{"formula": "HfTaCr", "sg": "Imma", "xc": "DFT (r2SCAN)", "unscreened plasma energy of free electrons [eV]": 3.37, "least unscreened plasma energy over polarisations [eV]": 3.11, "lowest plasmon [eV]": 19.61, "plasmonic quality −ε1/ε2 at 633 nm": 0.03, "sunlight absorbed by an opaque piece [%]": 39, "daylight through a 10 nm film [%]": 16}
{"formula": "Pb2Rh3Se2", "sg": "R-3m", "xc": "DFT (r2SCAN)", "unscreened plasma energy of free electrons [eV]": 2.61, "least unscreened plasma energy over polarisations [eV]": 2.39, "lowest plasmon [eV]": 14.71, "sunlight absorbed by an opaque piece [%]": 48, "daylight through a 10 nm film [%]": 30, "width of hyperbolic range [eV]": 0.00}
{"formula": "RhNi2Ti2", "sg": "P4/mbm", "xc": "DFT (r2SCAN)", "unscreened plasma energy of free electrons [eV]": 3.50, "least unscreened plasma energy over polarisations [eV]": 3.32, "lowest plasmon [eV]": 10.76, "sunlight absorbed by an opaque piece [%]": 40, "daylight through a 10 nm film [%]": 17, "width of hyperbolic range [eV]": 0.00}
{"formula": "AuSc4S2", "sg": "Cmcm", "xc": "DFT (r2SCAN)", "unscreened plasma energy of free electrons [eV]": 2.51, "least unscreened plasma energy over polarisations [eV]": 1.65, "lowest plasmon [eV]": 12.91, "plasmonic quality −ε1/ε2 at 633 nm": 0.10, "sunlight absorbed by an opaque piece [%]": 49, "daylight through a 10 nm film [%]": 41}
{"formula": "Ir5PdS8", "sg": "F-43m", "xc": "DFT (r2SCAN)", "unscreened plasma energy of free electrons [eV]": 2.67, "least unscreened plasma energy over polarisations [eV]": 1.61, "lowest plasmon [eV]": 22.33, "sunlight absorbed by an opaque piece [%]": 55, "daylight through a 10 nm film [%]": 37, "mean interband ε2 from 800 to 2500 nm": 22}
{"formula": "MgZr5Zn6", "sg": "Immm", "xc": "DFT (r2SCAN)", "unscreened plasma energy of free electrons [eV]": 2.48, "least unscreened plasma energy over polarisations [eV]": 1.99, "lowest plasmon [eV]": 14.83, "sunlight absorbed by an opaque piece [%]": 44, "daylight through a 10 nm film [%]": 21, "width of hyperbolic range [eV]": 0.00}
{"formula": "Sc6AuSe5", "sg": "C2/m", "xc": "DFT (r2SCAN)", "unscreened plasma energy of free electrons [eV]": 2.34, "least unscreened plasma energy over polarisations [eV]": 2.22, "lowest plasmon [eV]": 2.93, "width of clear window above plasmon [eV]": 0.00, "plasmonic quality −ε1/ε2 at 633 nm": 0.40, "sunlight absorbed by an opaque piece [%]": 50}
{"formula": "Mg2Pd5In", "sg": "Pbam", "xc": "DFT (r2SCAN)", "unscreened plasma energy of free electrons [eV]": 4.64, "least unscreened plasma energy over polarisations [eV]": 4.49, "plasmonic quality −ε1/ε2 at 633 nm": 0.59, "sunlight absorbed by an opaque piece [%]": 35, "daylight through a 10 nm film [%]": 25, "width of hyperbolic range [eV]": 0.00}
{"formula": "ZnPd4Ca2Ge3", "sg": "P-4m2", "xc": "DFT (r2SCAN)", "unscreened plasma energy of free electrons [eV]": 5.14, "least unscreened plasma energy over polarisations [eV]": 4.48, "lowest plasmon [eV]": 12.92, "plasmonic quality −ε1/ε2 at 633 nm": 0.95, "sunlight absorbed by an opaque piece [%]": 32, "daylight through a 10 nm film [%]": 39}
{"formula": "Al2CrTi3", "sg": "Cmmm", "xc": "DFT (r2SCAN)", "unscreened plasma energy of free electrons [eV]": 1.60, "lowest plasmon [eV]": 16.88, "sunlight absorbed by an opaque piece [%]": 42, "daylight through a 10 nm film [%]": 14, "width of hyperbolic range [eV]": 0.00, "mean interband ε2 from 800 to 2500 nm": 33}
{"formula": "Pt2MnZr", "sg": "I4/mmm", "xc": "DFT (r2SCAN)", "unscreened plasma energy of free electrons [eV]": 2.20, "least unscreened plasma energy over polarisations [eV]": 2.14, "lowest plasmon [eV]": 13.16, "plasmonic quality −ε1/ε2 at 633 nm": 0.20, "sunlight absorbed by an opaque piece [%]": 42, "daylight through a 10 nm film [%]": 23}
{"formula": "Ga2PtPd9", "sg": "P4/mmm", "xc": "DFT (r2SCAN)", "unscreened plasma energy of free electrons [eV]": 3.68, "least unscreened plasma energy over polarisations [eV]": 3.16, "plasmonic quality −ε1/ε2 at 633 nm": 0.63, "sunlight absorbed by an opaque piece [%]": 31, "daylight through a 10 nm film [%]": 23, "width of hyperbolic range [eV]": 0.00}
{"formula": "Au2Cu2ZrMg2Sc", "sg": "P-4m2", "xc": "DFT (r2SCAN)", "unscreened plasma energy of free electrons [eV]": 4.75, "least unscreened plasma energy over polarisations [eV]": 4.68, "lowest plasmon [eV]": 13.00, "plasmonic quality −ε1/ε2 at 633 nm": 0.20, "sunlight absorbed by an opaque piece [%]": 40, "daylight through a 10 nm film [%]": 38}
{"formula": "Pt7Pd6Y4", "sg": "Im-3m", "xc": "DFT (r2SCAN)", "unscreened plasma energy of free electrons [eV]": 2.98, "lowest plasmon [eV]": 11.54, "sunlight absorbed by an opaque piece [%]": 44, "daylight through a 10 nm film [%]": 18, "mean interband ε2 from 800 to 2500 nm": 26}
{"formula": "Zr4CuInN2", "sg": "P-6m2", "xc": "DFT (r2SCAN)", "unscreened plasma energy of free electrons [eV]": 3.25, "least unscreened plasma energy over polarisations [eV]": 2.05, "lowest plasmon [eV]": 14.67, "sunlight absorbed by an opaque piece [%]": 44, "daylight through a 10 nm film [%]": 27, "width of hyperbolic range [eV]": 0.00}
{"formula": "Ru12Zr2Si7", "sg": "P-6", "xc": "DFT (r2SCAN)", "unscreened plasma energy of free electrons [eV]": 2.02, "least unscreened plasma energy over polarisations [eV]": 1.11, "lowest plasmon [eV]": 22.33, "sunlight absorbed by an opaque piece [%]": 40, "daylight through a 10 nm film [%]": 17, "width of hyperbolic range [eV]": 0.00}
{"formula": "Ca2Pt4CuP3", "sg": "P-4m2", "xc": "DFT (r2SCAN)", "unscreened plasma energy of free electrons [eV]": 4.27, "least unscreened plasma energy over polarisations [eV]": 3.23, "lowest plasmon [eV]": 14.90, "sunlight absorbed by an opaque piece [%]": 48, "daylight through a 10 nm film [%]": 33, "width of hyperbolic range [eV]": 0.00}
{"formula": "AuSr2Ge2Si", "sg": "Fmmm", "xc": "DFT (r2SCAN)", "unscreened plasma energy of free electrons [eV]": 1.79, "least unscreened plasma energy over polarisations [eV]": 1.41, "lowest plasmon [eV]": 12.93, "sunlight absorbed by an opaque piece [%]": 57, "daylight through a 10 nm film [%]": 25, "width of hyperbolic range [eV]": 0.00}
{"formula": "Ga3Ni4La2", "sg": "Cmce", "xc": "DFT (r2SCAN)", "unscreened plasma energy of free electrons [eV]": 2.63, "least unscreened plasma energy over polarisations [eV]": 2.39, "lowest plasmon [eV]": 13.62, "plasmonic quality −ε1/ε2 at 633 nm": 0.06, "sunlight absorbed by an opaque piece [%]": 42, "daylight through a 10 nm film [%]": 23}
{"formula": "SnAg2CaSe4", "sg": "Imma", "xc": "DFT (r2SCAN)", "unscreened plasma energy of free electrons [eV]": 2.25, "least unscreened plasma energy over polarisations [eV]": 1.93, "lowest plasmon [eV]": 15.21, "sunlight absorbed by an opaque piece [%]": 68, "daylight through a 10 nm film [%]": 45, "width of hyperbolic range [eV]": 0.00}
{"formula": "Hf6PdBi2", "sg": "P-62m", "xc": "DFT (r2SCAN)", "unscreened plasma energy of free electrons [eV]": 3.35, "least unscreened plasma energy over polarisations [eV]": 1.50, "lowest plasmon [eV]": 17.59, "plasmonic quality −ε1/ε2 at 633 nm": 0.04, "sunlight absorbed by an opaque piece [%]": 45, "daylight through a 10 nm film [%]": 24}
{"formula": "Au4YCa2Sr", "sg": "R-3m", "xc": "DFT (r2SCAN)", "unscreened plasma energy of free electrons [eV]": 4.88, "least unscreened plasma energy over polarisations [eV]": 4.44, "lowest plasmon [eV]": 10.95, "plasmonic quality −ε1/ε2 at 633 nm": 1.2, "sunlight absorbed by an opaque piece [%]": 33, "daylight through a 10 nm film [%]": 62}
{"formula": "Sn2Zn2Au3", "sg": "C2/m", "xc": "DFT (r2SCAN)", "unscreened plasma energy of free electrons [eV]": 6.90, "least unscreened plasma energy over polarisations [eV]": 5.84, "lowest plasmon [eV]": 12.24, "plasmonic quality −ε1/ε2 at 633 nm": 0.88, "sunlight absorbed by an opaque piece [%]": 24, "daylight through a 10 nm film [%]": 21}
{"formula": "ScZrRhZn", "sg": "P4mm", "xc": "DFT (r2SCAN)", "unscreened plasma energy of free electrons [eV]": 3.82, "least unscreened plasma energy over polarisations [eV]": 3.11, "lowest plasmon [eV]": 13.04, "plasmonic quality −ε1/ε2 at 633 nm": 0.08, "sunlight absorbed by an opaque piece [%]": 44, "daylight through a 10 nm film [%]": 25}
{"formula": "Be8Os3Ta", "sg": "P3m1", "xc": "DFT (r2SCAN)", "unscreened plasma energy of free electrons [eV]": 3.52, "least unscreened plasma energy over polarisations [eV]": 2.59, "lowest plasmon [eV]": 22.61, "sunlight absorbed by an opaque piece [%]": 43, "daylight through a 10 nm film [%]": 19, "width of hyperbolic range [eV]": 0.00}
{"formula": "InTi4C3", "sg": "P6_3/mmc", "xc": "DFT (r2SCAN)", "unscreened plasma energy of free electrons [eV]": 2.96, "least unscreened plasma energy over polarisations [eV]": 1.68, "lowest plasmon [eV]": 11.96, "sunlight absorbed by an opaque piece [%]": 48, "daylight through a 10 nm film [%]": 23, "width of hyperbolic range [eV]": 0.00}
{"formula": "Au2Ca3Sb", "sg": "P-3m1", "xc": "DFT (r2SCAN)", "unscreened plasma energy of free electrons [eV]": 2.63, "least unscreened plasma energy over polarisations [eV]": 1.97, "lowest plasmon [eV]": 11.83, "plasmonic quality −ε1/ε2 at 633 nm": 0.15, "sunlight absorbed by an opaque piece [%]": 47, "daylight through a 10 nm film [%]": 34}
{"formula": "YIrGa4", "sg": "Cmcm", "xc": "DFT (r2SCAN)", "unscreened plasma energy of free electrons [eV]": 4.70, "least unscreened plasma energy over polarisations [eV]": 3.46, "lowest plasmon [eV]": 14.93, "plasmonic quality −ε1/ε2 at 633 nm": 0.07, "sunlight absorbed by an opaque piece [%]": 38, "daylight through a 10 nm film [%]": 20}
{"formula": "AlY6S5", "sg": "C2/m", "xc": "DFT (r2SCAN)", "unscreened plasma energy of free electrons [eV]": 4.18, "least unscreened plasma energy over polarisations [eV]": 4.03, "lowest plasmon [eV]": 15.11, "plasmonic quality −ε1/ε2 at 633 nm": 0.10, "sunlight absorbed by an opaque piece [%]": 50, "daylight through a 10 nm film [%]": 48}
{"formula": "Sc2MgS3", "sg": "Pnma", "xc": "DFT (r2SCAN)", "unscreened plasma energy of free electrons [eV]": 4.04, "least unscreened plasma energy over polarisations [eV]": 2.74, "lowest plasmon [eV]": 2.30, "width of clear window above plasmon [eV]": 1.61, "plasmonic quality −ε1/ε2 at 633 nm": 0.97, "sunlight absorbed by an opaque piece [%]": 46}
{"formula": "AlIrZr4", "sg": "I422", "xc": "DFT (r2SCAN)", "unscreened plasma energy of free electrons [eV]": 2.75, "least unscreened plasma energy over polarisations [eV]": 1.74, "lowest plasmon [eV]": 16.93, "plasmonic quality −ε1/ε2 at 633 nm": 0.27, "sunlight absorbed by an opaque piece [%]": 36, "daylight through a 10 nm film [%]": 24}
{"formula": "Cu2Ca2Ge3", "sg": "Cmcm", "xc": "DFT (r2SCAN)", "unscreened plasma energy of free electrons [eV]": 3.73, "least unscreened plasma energy over polarisations [eV]": 2.80, "lowest plasmon [eV]": 1.42, "width of clear window above plasmon [eV]": 0.00, "sunlight absorbed by an opaque piece [%]": 53, "daylight through a 10 nm film [%]": 27}